Simulation summary

At the DFT (LDA) level, Al1 H2 I5 (P1) shows a reciprocal of the direction-averaged inverse hole effective mass of 0.720 m_e, a polycrystalline shear modulus in the Voigt-Reuss-Hill approximation of 7.30 GPa, a VRH Young's modulus of 17.91 GPa and a Hill-averaged Poisson ratio of 0.227.

According to CAM-B3LYP, Cs2Pb2I2Cl3Br (Amm2) (+5.4% shear strain between [100] and [001]) has a wavenumber of the lowest-lying optical phonon at the Brillouin zone centre (negative if imaginary) of 11.92 cm-1.

At the vdW-DF3-opt1 level, Be2SSe (I-42d) (remark: doubtful) shows a CBM effective mass of 0.36 m_e.

At the HISS level, Co1 Ga1 Ru1 Ti1 (F4̄3m) (at a pressure of 8 GPa) (remark: doubtful) shows a calculated smallest direct gap of 0.757 eV.